Computed values

Zr2V3Ru [P6_3/mmc], neutral ruthenium-site vacancy, Ru-rich by r2SCAN -> energy of formation 4.44 eV
MnAlSi [I4mm], (101) surface, outermost layer Al, subsurface Mn, from the bulk band edges by r2SCAN -> electron affinity 3.61 eV